Co$_{2}$NiPd$_{2}$Pt$_{5}$Cu$_{6}$ in P1, #1 by DFT (r2SCAN) => volume 13.2 Å³/atom
cadmium mercury telluride CdHgTe$_{2}$ in P2$_{1}$/c, #14, two-dimensional (2D) nanosheet, 3 layers by DFT (LDA) => hole mass (harmonic mean over directions) 0.981 m_e
gold silver germanide Au$_{6}$Ag$_{5}$Ge in Immm, #71, (001)-oriented surface, 12.2 Å film by DFT (PBEsol) (remark: doubtful: the k-mesh, or the interpolation on it, may be too coarse) => work function 4.77 eV
Sc-Pd-Zn compound Sc$_{5}$Pd$_{4}$Zn in P4/mmm, #123, (110)-oriented surface, 6.9 Å film by DFT (r2SCAN) => surface energy 1.33 J/m2
Mg-Y-Hg-Tl compound MgYHgTl in F-43m, #216, (110)-oriented surface, 15.3 Å film by hybrid DFT (HSE06) (remark: doubtful: it includes the strain energy of another functional's geometry) => surface energy 0.78 J/m2
La-Ni-Al compound LaNiAl in P2$_{1}$/c, #14, zinc replacing aluminum, 1 in 8 by DFT (r2SCAN) => lattice constant a 5.969 Å, lattice constant b 6.433 Å, lattice constant c 8.183 Å, mean distance from the doped site to its 3 nearest neighbours 2.432 Å, change in volume per atom -0.223 %
La-Pt-Ga compound LaPtGa$_{2}$ in Cmcm, #63, (001)-oriented surface, 8.6 Å film by DFT (r2SCAN) => density of states within about 0.2 eV of the Fermi level 0.895 states/eV per atom
Co-Cu compound Co$_{3}$Cu in P4/mmm, #123 by DFT (LDA) => density of states within about 0.2 eV of the Fermi level 1.213 states/eV per atom, mean Fermi velocity 2.616 10⁵ m/s, spin polarisation near the Fermi level -66.83 %, largest spin moment on one atom 1.489 μB
(10-10) Al$_{3}$As$_{2}$Sb surface in P6$_{3}$mc, #186, 10.7 Å film by DFT (r2SCAN) => electron affinity 3.76 eV
indium aluminum arsenide In$_{5}$AlAs$_{6}$ in R3, #146, neutral interstitial copper atom, 24-atom cell, from the pure elements by DFT (PBEsol) (remark: doubtful) => formation energy 1.47 eV
barium gold gallium silicide BaAu$_{2}$GaSi in Cmme, #67, nickel replacing gold (4-fold site), 1 in 12 by PET-OMat-S (machine-learned potential) => substitution energy 0.41 eV
hafnium aluminum arsenide Hf$_{6}$AlAs$_{2}$ in P-62m, #189, (10-10)-oriented surface, 6.3 Å film by r2SCAN+SOC => density of states within about 0.2 eV of the Fermi level 1.060 states/eV per atom